First-principles data

r2SCAN run on Ca2Pt2GaSn3(0 1 0) slab (Cm), 8.7 Å slab finished: vacuum work function = 3.9 eV
HSE06 run on Sc2PTe2, substitutional chlorine on the tellurium site in a sheet, 4.17% Cl doping (remark: doubtful) finished: vacuum work function = 5.3 eV
rev-vdW-DF2 run on CaPd4P2(0 0 1) slab (P42/mnm), 9.2 Å slab finished: vacuum work function = 4.4 eV
PBEsol run on Ti5WRu6, (001) film, about 13 Å thick ({110} on the underlying cubic axes) finished: vacuum work function = 4.6 eV